DFT results

rev-vdW-DF2 predicts that splitting of chemisorbed SiHI₃ into adsorbed SiI₃ and a hydrogen adatom on Si-terminated MoSi₂(112) with the tetragonal structure (remark: this method missed its lab check; a pose with a barely broken bond is lower; further bonds break past the saddle) has a forward barrier E_a,fwd, referenced to the adsorbed reactant of 0.20 eV. RPBE//rev-vdW-DF2 predicts that MoHO₂I* → MoO₂I* + H* on Mo(110) has a forward barrier E_a,fwd, referenced to the adsorbed reactant of 0.35 eV. rev-vdW-DF2 predicts that the reaction Co(CH3CH(CH3)NCHCHNC(CH3)CH3)(iPr-dad)* → Co(iPr-dad)* + CH3CH(CH3)NCHCHNC(CH3)CH3* on Al/Co-terminated CoAl(110) (iPr-dad: 1,4-diisopropyl-1,4-diazabutadiene) (remark: this method missed its lab check; the program warned about an electronic state; the barrier may be far too high, as the path may not begin at the reactant's lowest pose) has a forward barrier E_a,fwd, referenced to the adsorbed reactant of 1.46 eV. RPBE//rev-vdW-DF2 gives the surface reaction Ni(CH₃N(CH₃)CH₂CHN(CH₃)CH₃)(ads) → Ni(ads) + CH₃N(CH₃)CH₂CHN(CH₃)CH₃(ads) on NiSi₂(111) (Si termination) (remark: an earlier saddle may be higher) a forward barrier E_a,fwd, referenced to the adsorbed reactant of 0.62 eV. optB88-vdW//rev-vdW-DF2 gives the reaction Rh(acac)(CO)2* → Rh(acac)(CO)* + CO* on Rh(111) precovered with 10.2 H per nm² (1.57 nm² cell, acac: acetylacetonate) (remark: the same calculation in rev-vdW-DF2 missed its lab check on clean surfaces' barriers) a forward barrier E_a,fwd, referenced to the adsorbed reactant of 0.30 eV, an E_TS relative to the gas-phase reactant of -2.66 eV and a change in transition-state energy from the clean surface, with both energies relative to the gas of 0.36 eV. RPBE//rev-vdW-DF2 predicts that CH₃C(C)CHC(CH₃)CH₂O* → CH₃C(C)CHC(CH₃)CHO* + H* on Ru(0001) has a forward barrier E_a,fwd, referenced to the adsorbed reactant of 0.68 eV. rev-vdW-DF2 gives HCN* → CH* + N* on Ni(111) (remark: this method missed its lab check) a forward barrier E_a,fwd, referenced to the adsorbed reactant of 1.23 eV and an E_TS relative to the gas-phase reactant of -0.47 eV. r2SCAN+rVV10//rev-vdW-DF2 gives the reaction Ti(CH3)2Cp2* → Ti(cyclo[CCHCHCHCH])(CH3)2(Cp)* + H* on Si-terminated C54-TiSi2(111) (remark: the same calculation in rev-vdW-DF2 missed its lab check) a forward barrier E_a,fwd, referenced to the adsorbed reactant of 1.10 eV and an E_TS relative to the gas-phase reactant of 0.39 eV. rev-vdW-DF2 gives the elementary step Mo(NH)I* → MoNI* + H* on β-Mo₂N(001) (Mo/N termination) (remark: this method missed its lab check; the program warned about an electronic state) a forward barrier E_a,fwd, referenced to the adsorbed reactant of 1.05 eV. r2SCAN+rVV10//rev-vdW-DF2 gives AlH(CH₃)₂Cl* → AlH(CH₃)₂* + Cl* on the Al-terminated θ-CuAl₂(001) surface (remark: the same calculation in rev-vdW-DF2 missed its lab check; an adsorbate has partly split) a forward barrier E_a,fwd, referenced to the adsorbed reactant of 0.15 eV. rev-vdW-DF2 predicts that splitting of chemisorbed SiH₂CH₃ into adsorbed SiHCH₃ and a hydrogen adatom on Si-terminated WSi₂(112) with the tetragonal structure (remark: this method missed its lab check; the saddle has no imaginary mode on a rigid slab) has a forward barrier E_a,fwd, referenced to the adsorbed reactant of 0.22 eV. rev-vdW-DF2 gives NH₂NH(ads) → NH₂(ads) + NH(ads) on mixed-terminated (N/Ti) TiN(100) (remark: this method missed its lab check) a forward barrier E_a,fwd, referenced to the adsorbed reactant of 0.89 eV. r2SCAN+rVV10//rev-vdW-DF2 predicts that CCH₂CH₂CH(O)CHC* → CCHCH₂CH(O)CHC* + H* on W(110) (remark: the same calculation in rev-vdW-DF2 missed its lab check) has a forward barrier E_a,fwd, referenced to the adsorbed reactant of 0.39 eV. r2SCAN+rVV10//rev-vdW-DF2 gives the reaction Ir(acac)(CO)2* → Ir(CH3C(O)CC(CH3)O)(CO)2* + H* on Ir(111) precovered with 7.4 O per nm² (1.61 nm² cell, acac: acetylacetonate) (remark: the same calculation in rev-vdW-DF2 missed its lab check on clean surfaces' barriers) a forward barrier E_a,fwd, referenced to the adsorbed reactant of 1.10 eV, an E_TS relative to the gas-phase reactant of -0.91 eV and a change in transition-state energy from the clean surface, with both energies relative to the gas of 1.67 eV. rev-vdW-DF2 gives Al–Cl bond scission in AlCl* to give Al* and Cl* on Al-terminated RuAl(100) (remark: this method missed its lab check) a forward barrier E_a,fwd, referenced to the adsorbed reactant of 0.23 eV and an E_TS relative to the gas-phase reactant of -1.23 eV. r2SCAN+rVV10//rev-vdW-DF2 gives the elementary step cyclo[CH₂CH₂CH₂CH₂CH₂CH₂CHCH]* → cyclo[CH₂CH₂CH₂CHCH₂CH₂CHCH]* + H* on the Cu(111) surface (remark: the same calculation in rev-vdW-DF2 missed its lab check) a forward barrier E_a,fwd, referenced to the adsorbed reactant of 1.62 eV and an E_TS relative to the gas-phase reactant of 0.52 eV.